Simulation summary

[PET-OMat-S (machine-learned potential)] Cu2MgSiS3Te in Cm: bulk modulus = 65 GPa